- tetragonal Mg₄RhCu in I422, +6.75% shear, axes [110] and [001]: optB88-vdW DOS within ~0.2 eV of EF 0.270 states/eV per atom
- orthorhombic Mg₃Cu₂Zn in Cmmm, at the lattice parameters of Mg₃Au₂Zn: AM05 DOS within ~0.2 eV of EF 0.311 states/eV per atom
- rhombohedral BaNiCu₂ in R3̄m: mBEEF DOS within ~0.2 eV of EF 0.533 states/eV per atom, average Fermi velocity 4.915 10⁵ m/s
- tetragonal SrAuIn₂Ge in I4mm: r²SCAN+SOC DOS within ~0.2 eV of EF 0.235 states/eV per atom
- Ba2P in Fm-3m: GGA-PBEsol DOS within ~0.2 eV of EF 0.820 states/eV per atom, average Fermi velocity 3.318 10⁵ m/s, Voigt–Reuss–Hill shear modulus 11.05 GPa, Young's modulus (Voigt–Reuss–Hill average) 29.81 GPa, second-order elastic constant C11 62.07 GPa, second-order elastic constant C12 18.18 GPa
- tetragonal Pd₄Au₃Al in I4/mmm: TM DOS within ~0.2 eV of EF 0.201 states/eV per atom
- TiNiCuAl in F-43m: vdW-DF-C09 DOS within ~0.2 eV of EF 0.508 states/eV per atom, average Fermi velocity 3.153 10⁵ m/s, Voigt–Reuss–Hill shear modulus 70.58 GPa, Young's modulus (Voigt–Reuss–Hill average) 186.6 GPa, second-order elastic constant C11 216.8 GPa, second-order elastic constant C12 153.2 GPa
- monoclinic Os₂S₅ in C2/m: HSE (remark: doubtful) DOS within ~0.2 eV of EF 0.234 states/eV per atom
- trigonal SrLaPt₂Zn₂ in P3̄m1: DFT-LDA (remark: doubtful) DOS within ~0.2 eV of EF 0.555 states/eV per atom
- orthorhombic NbPd₂ in Immm: SCAN+rVV10 DOS within ~0.2 eV of EF 0.597 states/eV per atom, average Fermi velocity 5.674 10⁵ m/s
- tetragonal V₃Mo₂Ru in P4/mmm: optB88-vdW DOS within ~0.2 eV of EF 0.744 states/eV per atom
- orthorhombic TaPt in Pmma: DFT-LDA DOS within ~0.2 eV of EF 0.817 states/eV per atom, average Fermi velocity 3.937 10⁵ m/s